First-principles data

cubic Si₃N₄ was studied in r2SCAN (remark: doubtful: it includes the strain energy of another functional's geometry), where its energy relative to the P63/m phase equals 169.4 meV per atom.